Simulation summary

Calculations on a Ga atom (neighbours O at 1.85, 1.88, 1.89 and 1.91 Å; nearest metal Zn at 2.93 Å; 2.15 Å from the defect) at an O vacancy (charge +2; the missing O was bonded to 1 In and 2 Ga; nearest metals Ga at 1.9 Å, In at 2.0 Å, Ga at 2.2 Å, In at 2.9 Å and Ga at 3.6 Å) in amorphous In-Ga-Zn-O (In:Ga:Zn = 2:3:1) with HSE06 ΔSCF on r2SCAN geometries (remark: not checked against measurements; a learned potential made the glass; includes a lasting rearrangement of the glass; without the cell's charged background, about 0.2 eV higher per unit of positive charge) yield a ΔEB(Ga 2p) with respect to the pristine-film Ga average of 0.45 eV.

With LAK ΔSCF on r2SCAN geometries, we obtain for a Ga atom (with a share of the trapped electrons; neighbours O at 1.94, 1.96 and 1.98 Å; nearest metal Ga at 2.87 Å; 1.65 Å from the defect) at an O vacancy (charge 0; the missing O was bonded to 3 Ga; nearest metals Ga at 1.6 Å, Ga at 1.7 Å, Ga at 2.1 Å, Zn at 2.8 Å and Ga at 3.0 Å) in amorphous Ga-Zn oxide (Ga:Zn = 5:1) (remark: not checked against measurements; a learned potential made the glass) a ΔEB(Ga 2p) with respect to the pristine-film Ga average of -0.75 eV.